compound; symmetry; method; remark; mixing enthalpy with respect to Pm SrCaPb2TeS3 and Pm SrCaPb2TeSe3 [meV atom⁻¹]
SrCaPb2TeSeS2; Pm, No. 6; HSEsol; doubtful: it includes the strain energy of another functional's geometry; -9.238